DFT results

AuBGeO4 (I-4) | MACE-MPA-0+D3(BJ) (machine-learned potential) (remark: without LO-TO splitting) | highest Γ-point phonon frequency: 907 cm⁻¹